{"compound": "CaAu2Ge2", "space_group": "I4/mmm", "system": "r2SCAN structure", "method": "r2SCAN + Boltzmann transport with a constant mean free path", "remark": "this method missed its lab check; the bands' parts of the mean Hall coefficient nearly cancel, so unequal scattering could change even its sign", "ordinary Hall coefficient for B ∥ a and ωcτ ≪ 1 at 295 K (RH < 0 for electrons) [×10⁻¹⁰ m³/C]": 1.58, "ordinary Hall coefficient R0 in the low-field limit (T = 295 K, H ∥ c, negative for electrons) [×10⁻¹⁰ m³/C]": -0.743, "ordinary ⟨RH⟩ (295 K, B → 0, orientation average) [×10⁻¹⁰ m³/C]": 0.805}